DFT results

GFN1-xTB (tight binding) predicts that ordered Sn0.5Ge0.5 in I-4m2 (+2% uniaxial strain along [110], other dimensions held) has an energy relative to the unstrained cell of 4.089 meV/atom and a uniaxial stress, positive in tension of 3.113 GPa.
DFT-LDA predicts that Ba3Sn2 in P4_32_12 (-1.5% uniaxial strain along [001], other dimensions held) has a hole mass (harmonic mean over directions) of 0.785 m_e, an energy relative to the unstrained cell of 1.868 meV/atom and a uniaxial stress, positive in tension of -1.004 GPa.
PBE0 predicts that GeSi2 in C2/m has a calculated band gap of 1.76 eV.
MACE-MPA-0 (machine-learned potential) predicts that Bi3TiAl2O9 in P4/mmm (at 12 GPa) has a volume of 10.8 Å³ per atom.
DFT (PBEsol) gives MoGeSi in P4/mmm (+1.5% biaxial strain in the (001) plane) a lattice constant a of 3.291 Å, a lattice constant c of 7.953 Å, a density of 7.584 g/cm³, a mean distance to the nearest neighbour of 2.619 Å, a shortest distance from Si to its first shell of neighbours of 2.544 Å and a longest distance from Si to its first shell of neighbours of 2.705 Å.
CHGNet 0.3.0 (machine-learned potential) predicts that CoMo in Pm-3m has a volume of 13.4 Å³ per atom.
DFT (PBEsol) gives CuGaSSe in Cc (at 4 GPa) a volume of 18.9 Å³ per atom.
DFT (PBEsol) gives InGa5As6 in P3m1 (-1% uniaxial strain along [0001]) a lowest optical phonon at the zone centre (negative if imaginary) of 32.90 cm⁻¹.
DFT (PBE) gives TaSiCSn in P3m1 (remark: doubtful: it includes the strain energy of another functional's geometry) an energy of formation of 0.56 eV per atom.
rSCAN gives AlVRe2 in F-43m (+3% uniaxial strain along [001]) (remark: doubtful: it includes the strain energy of another functional's geometry) an energy relative to the unstrained cell of 4.091 meV/atom.
rev-vdW-DF2 predicts that GeScGaTe4 in R3m has a density of 5.867 g/cm³, a mean distance to the nearest neighbour of 2.825 Å, a lattice constant a of 4.075 Å, a lattice constant c of 41.19 Å and a mean distance from the Ga site to its 6 nearest neighbours of 2.963 Å.
SevenNet-0+D3(BJ) (machine-learned potential) gives SrCaZr2O6 in Cmmm a volume of 13.8 Å³ per atom.